Computed values

## ScBCO, free-standing 2D crystal
LDA results
min. optical phonon freq. at Γ (imag. as negative): -130.8 cm⁻¹

## zinc-blende InSb (F-43m), +0.5% uniaxial strain along [111]
PET-MAD-S 1.6 (machine-learned potential) results
min. optical phonon freq. at Γ (imag. as negative): 173.7 cm⁻¹

## SnSb₂Te₄, free-standing 2D crystal
PET-OMat-S (machine-learned potential) results
min. optical phonon freq. at Γ (imag. as negative): 29.96 cm⁻¹

## WMoO₄ (Cmmm)
PBE results
min. optical phonon freq. at Γ (imag. as negative): 142.0 cm⁻¹

## ZnGa₂S₂Se₂ (Cmm2)
PBE results
min. optical phonon freq. at Γ (imag. as negative): 71.28 cm⁻¹

## WMoS₂Se₂ (P6̄m2)
LDA results
min. optical phonon freq. at Γ (imag. as negative): 28.89 cm⁻¹

## Ga2AlN3 (P3m1), +3% uniaxial strain along [11-20], other dimensions held
LDA results
min. optical phonon freq. at Γ (imag. as negative): 124.8 cm⁻¹
average ε_∞: 5.388
polarization-averaged long-wavelength refractive index: 2.321

## MoSe₂, free-standing 2D crystal, +1% equibiaxial in-plane strain
LDA results
min. optical phonon freq. at Γ (imag. as negative): 169.1 cm⁻¹